(0001)-oriented wurtzite Al0.67Sc0.33N between shorted (111)-oriented aluminum electrodes, 8 cation planes thick, ordered alloy with zigzag chains of the rarer cation, fcc Al strained to fit the film, abrupt single-domain model, with 1 N added for each outermost cation at its top interface / TASK on r²SCAN+rVV10 geometries (remark: not checked against measurements; an electrode reconstructed; a band edge is near the Fermi level in r2SCAN+rVV10, so carriers may spill into the film; such voltages were far off in lab checks, mostly with the wrong sign) / (φn^top − φn^bottom)/e at zero displacement field: -0.05 V
shorted metal-ferroelectric-metal structure of Pca2_1 Hf0.5Zr0.5O2(111) with Ru(0001) as top and bottom electrodes, 6 cation planes thick, ordered alloy, hcp Ru strained to fit the film, abrupt single-domain model, polarization counted from cubic fluorite, with 1/2 O removed and 1/2 F added for each outermost cation at its top interface / r²SCAN+rVV10 (remark: not checked against measurements; such voltages were far off in lab checks, mostly with the wrong sign) / (φn^top − φn^bottom)/e at zero displacement field: -0.15 V